Simulation summary

| crystal | symmetry | theory | remark | energy of mixing from BeMgCd2Te4 and BeMgCd2Se4 in the P-42m structure [meV/atom] |
|---|---|---|---|---|
| Be1 Cd2 Mg1 Se2 Te2 | No. 35 | PBEsol+D3 | doubtful: it includes the strain energy of another functional's geometry | 20.14 |